HSE06 predicts that an As atom (bonded to 1 H at 1.51 Å, 1 Al at 2.45 Å, 1 Ga at 2.53 Å and 1 In at 2.66 Å; bonded to the added H; 1.4 Å into the In0.5Ga0.5As from the interface) at a regular As-As bond with added 2 H (charge +2; 1.1 Å into the In0.5Ga0.5As from the interface) in a stack of overlayer of Al2O3 on (001)-oriented In0.5Ga0.5As terminated by arsenic atoms (remark: one small model of the interface; the alloy is an ordered stand-in; atoms move off their sites) has an As IAO charge (ground state) of -0.12 e.